Computed values

- Cu4CrMn3O8 [R-3m]: PBE+U formation energy -1.6 eV/atom